Calculated properties

fluorite-type AuGa2 by PBE => density of states within about 0.4 eV of the Fermi level 0.325 states/eV per atom
trigonal CdAg2S2 (P-3m1, no. 164) by LDA (remark: doubtful) => density of states within about 0.2 eV of the Fermi level 0.039 states/eV per atom